Calculated properties

OFR2 gives the (0001) surface of Co2Sn3 (space group P6_3/mmc) (18.9 Å slab) (remark: doubtful: it includes the strain energy of another functional's geometry) a surface energy per unit area of 0.85 J/m2.

MACE-MPA-0 (machine-learned potential) predicts that the (001) surface of ZrSi2O6 (space group C2/c) (10.2 Å film) has a surface energy per unit area of 1.42 J/m2.